DFT results

We ran DFT-LDA on VFe2Al (Fm-3m) (-0.5% biaxial strain in the (001) plane) and found that its average DOS within approximately ±0.2 eV of the Fermi level is 0.117 states/eV per atom, its elastic strain energy is 0.902 meV/atom and its average in-plane stress (tensile positive) is -2.674 GPa.
When V₂TaHfO₈ (C2/m, monoclinic) is calculated with DFT (PBEsol), the volume per atom is 11.0 A^3/atom.
We ran DFT (r2SCAN) on SbTiO₃ (R3m, rhombohedral) and found that its maximum spin magnetic moment on a single atom is 0.849 Bohr magnetons.
We ran LDA (VWN) on 2H-niobium(IV) selenide (P6₃/mmc, hexagonal) (remark: doubtful: a label or description may not fit the structure that was computed) and found that its average DOS within approximately ±0.2 eV of the Fermi level is 0.964 states/eV per atom.
We ran LDA (VWN) on HfTi2Cr2N5 (R3m) (-3.6% biaxial strain in the (10-10) plane) and found that its average DOS within approximately ±0.2 eV of the Fermi level is 0.449 states/eV per atom, its spin polarisation in the vicinity of the Fermi level is 7.31 % and its maximum spin magnetic moment on a single atom is 1.883 Bohr magnetons.
We ran hybrid DFT (HSE06) on TiAl₂MnO₆ (R3, rhombohedral) ((0001) in-plane biaxial strain of +0.5%) (remark: not the ground state) and found that its maximum spin magnetic moment on a single atom is 4.319 Bohr magnetons, its elastic strain energy is 0.751 meV/atom and its average in-plane stress (tensile positive) is 2.519 GPa.
We ran DFT (PBEsol) on cubic perovskite GeTiO₃ and found that its formation energy is -2.05 eV per atom.
We ran LMBJ on Zn₄CdMgO₆ (P3, trigonal) ((0001) in-plane biaxial strain of -1.5%) and found that its calculated band gap Eg is 2.82 eV.
We ran DFT (r2SCAN) on CsKS (Pnma) (remark: doubtful) and found that its hole effective mass mh* harmonically averaged over directions is 1.891 mₑ.
When Co2Si3Ge (Pn-3m) is calculated with DFT-LDA, the calculated band gap Eg is 0.00 eV.
We ran DFT (PBEsol) on KGaSe2 (I-42d) and found that its volume per atom is 28.5 A^3/atom.
We ran hybrid DFT (HSE06) on AlNiCo (P3m1, trigonal) (remark: doubtful: the cell isn't fully relaxed) and found that its average DOS within approximately ±0.2 eV of the Fermi level is 0.269 states/eV per atom, its spin polarisation in the vicinity of the Fermi level is -14.27 % and its maximum spin magnetic moment on a single atom is 2.088 Bohr magnetons.
When Mg2PbZnS4 (Pm) is calculated with hybrid DFT (HSE06), the calculated minimum direct band gap is 2.735 eV and the median photon energy of the optical transitions is 6.623 eV.
When Zr₃HfP₄ (P-6m2, hexagonal) (P-6m2 chemical order, 15% hetero-pairs) is calculated with DFT (r2SCAN), the volume per atom is 18.5 A^3/atom.
We ran r2SCAN+D3(BJ) on C₆H₅FN₂ (P-1, triclinic) (at a pressure of 4.5 GPa) (remark: doubtful) and found that its average electron effective mass is 3.87 mₑ.
We ran DFT (PBEsol) on 2H-TaLiS₂ (-0.5% [1-100] uniaxial strain) (remark: doubtful) and found that its average electron effective mass is 0.46 mₑ.
We ran hybrid DFT (HSE06) on WTaO₅ (C2/c, monoclinic) (remark: doubtful: it includes the strain energy of another functional's geometry) and found that its formation energy is -2.31 eV per atom.
When an isolated sheet of stannous telluride (SnTe) is calculated with HSE06@PBE, the ionisation energy is 4.01 eV.
When an isolated sheet of Ge₂SeTe is calculated with DFT (r2SCAN) (remark: doubtful), the E_vac − E_CBM is 3.43 eV.
When CrCs₂ClBr₅ (I4mm, tetragonal) ((001) in-plane biaxial strain of +1.2%) is calculated with DFT (r2SCAN), the average DOS within approximately ±0.2 eV of the Fermi level is 1.166 states/eV per atom, the spin polarisation in the vicinity of the Fermi level is 57.00 %, the maximum spin magnetic moment on a single atom is 2.836 Bohr magnetons, the elastic strain energy is 0.906 meV/atom and the average in-plane stress (tensile positive) is 0.171 GPa.
We ran hybrid DFT (HSE06) on MgCo₂Si (Fm-3m, cubic) and found that its average DOS within approximately ±0.2 eV of the Fermi level is 0.206 states/eV per atom, its mean carrier speed at the Fermi energy is 3.885 10⁵ m/s, its G_VRH is 131.5 GPa, its isotropic Young's modulus in the Voigt–Reuss–Hill (VRH) scheme is 320.9 GPa, its elastic tensor component C11 is 361.8 GPa and its elastic tensor component C12 is 105.9 GPa.
When Mg₄GeTeSe₄ (I4/m, tetragonal) is calculated with DFT (r2SCAN), the volume per atom is 22.0 A^3/atom.
We ran hybrid DFT (HSE06) on HfTi2PdNi3Sb4 (Pm) and found that its formation energy is -0.60 eV per atom.
We ran rVV10 on C₆H₉InF₃NO (P2₁/c, monoclinic) and found that its volume per atom is 10.2 A^3/atom.